Q: What does r2SCAN with semicore states give for a Ga atom (bonded to 4 O at 1.79 to 1.89 Å) (the higher in coupling of 2 such) in Ga-Zn-O in the amorphous phase (Ga:Zn at. ratio 2:1) (pristine structure from quench run 3) (remark: such values missed their lab check; a learned potential made the glass)?
A: The quadrupole coupling C_Q of ⁷¹Ga is -13.9 MHz.

Q: What does r2SCAN with semicore states give for a Ga atom (bonded to 5 O at 1.84 to 2.21 Å) in In-Ga-O in the amorphous phase (In:Ga at. ratio 1:2) (pristine structure from quench run 5) (remark: such values missed their lab check; a learned potential made the glass)?
A: The quadrupole coupling C_Q of ⁷¹Ga is 17.9 MHz.

Q: What does LAK on r2SCAN geometries give for a Ga atom (bonded to 4 O; 3.61 Å from the defect) at an O vacancy (charge 0; the missing O was bonded to 1 In and 3 Ga; nearest metals Ga at 1.5 Å, Ga at 2.0 Å, Ga at 2.4 Å, In at 2.5 Å and Ga at 3.2 Å) in amorphous In-Ga-Zn-O (In:Ga:Zn = 1:4:1) (remark: such values missed their lab check; a learned potential made the glass)?
A: The quadrupole coupling C_Q of ⁷¹Ga is 27.8 MHz.

Q: What does HSE06 on r2SCAN geometries give for a Ga atom (with a share of the trapped electrons; neighbours O at 1.84, 1.92 and 1.98 Å; nearest metal Ga at 2.40 Å; 1.66 Å from the defect) at an O vacancy holding one H (charge -1; as H on metal; the missing O was bonded to 3 Ga; nearest metals Ga at 1.6 Å, Ga at 1.7 Å, Ga at 2.1 Å, Ga at 3.2 Å and Ga at 3.6 Å) in Ga-Zn-O in the amorphous phase (Ga:Zn at. ratio 5:1) (remark: such values missed their lab check; a learned potential made the glass; metals trap two of the electrons)?
A: The quadrupole coupling C_Q of ⁷¹Ga is -28.9 MHz and the field-gradient asymmetry η is 0.63.

Task: estimate the HSE06 on r2SCAN geometries result for a Ga atom (with a share of the trapped electrons; neighbours O at 1.89, 1.90 and 1.91 Å; nearest metal Ga at 2.43 Å; 1.56 Å from the defect) at an O vacancy (charge 0; the missing O was bonded to 3 Ga; nearest metals Ga at 1.4 Å, Ga at 1.6 Å, Ga at 2.3 Å, Ga at 3.1 Å and Ga at 3.6 Å) in Ga2O3 with an amorphous structure (remark: such values missed their lab check; a learned potential made the glass).
Answer: quadrupole coupling C_Q of ⁷¹Ga 29.1 MHz and field-gradient asymmetry η 0.64

Task: estimate the HSE06 on r2SCAN geometries result for a Ga atom (bonded to 4 O; 2.91 Å from the defect) at interstitial H (charge -1; as H on metal; nearest metals In at 1.8 Å, Ga at 2.5 Å, Ga at 2.7 Å, Ga at 2.9 Å and Ga at 3.0 Å) in In-Ga-O in the amorphous phase (In:Ga at. ratio 1:5) (remark: such values missed their lab check; a learned potential made the glass; usually not the lowest form at this charge).
Answer: quadrupole coupling C_Q of ⁷¹Ga 11.2 MHz